Calculated properties

Crystal, Space group, System, Method, Surface energy [J/m²]
CaTiF5, C2/c, (11-2) surface, DFT-r2SCAN, 0.51
Sc8Ti9WB36, R-3m, (10-11) surface, DFT-r2SCAN, 3.49
NiSO₄(011) surface, "Cmcm, No. 63", -, DFT-r2SCAN, 0.66
BeSiAsP(101) surface, "I2₁2₁2₁, No. 24", -, r2SCAN+rVV10, 1.31
ilmenite-type MgGeO₃(10-17) surface, "R-3, No. 148", -, DFT-r2SCAN, 1.31
ordered Hf₁.₅Ti₀.₅N(201) surface, "C2/m, No. 12", -, DFT-r2SCAN, 2.10
Tl₂CdSnS₄(110) surface, "I-42m, No. 121", -, r2SCAN+rVV10, 0.30
Cu₄TiTe₄(105) surface, "I-42m, No. 121", -, DFT-r2SCAN, 0.50
Tl2Cu2SnTe4, Fmm2, (010) surface, r2SCAN+rVV10, 0.33
Zr₃O(10-10) surface, "R-3c, No. 167", -, DFT-r2SCAN, 1.94
ordered Mg₀.₂₅Hg₀.₇₅S(001) surface, "I-42m, No. 121", -, DFT-r2SCAN, 0.22
ordered GaSb₀.₂₅As₀.₇₅(310) surface, "P-43m, No. 215", -, r2SCAN+rVV10, 0.90